- V_O near the Al2SiO5/GaN(0001) interface, 1.1 Å into the amorphous Al2SiO5 from interface 2, the N face, (000-1), of GaN against Al2SiO5, total charge +1, reaction: H in the O vacancy → the vacancy + H on a nearby anion: r2SCAN + transition-state theory with a kT/h prefactor (remark: one path at one site in one model; may include a change elsewhere in the stack; not checked against measurements) log10 of the zero-point-corrected forward rate per second (at 125 °C) -16.2, log10 of the zero-point-corrected forward rate per second (at 400 °C) -4.1, log10 of the zero-point-corrected reverse rate per second (at 125 °C) -7.0, log10 of the zero-point-corrected reverse rate per second (at 400 °C) 1.4
- Si dangling bond with two N and one O back bonds near the Si(001)/Si4O5N2 interface, 1.9 Å into the amorphous Si4O5N2 from interface 1, total charge 0, reaction: Si-F + H2O → Si-OH + HF: r2SCAN+rVV10 + transition-state theory with a kT/h prefactor (remark: one path at one site in one model; not checked against measurements) log10 of the zero-point-corrected forward rate per second (at 125 °C) -10.6, log10 of the zero-point-corrected forward rate per second (at 400 °C) -0.7, log10 of the zero-point-corrected reverse rate per second (at 125 °C) -7.2, log10 of the zero-point-corrected reverse rate per second (at 400 °C) 1.3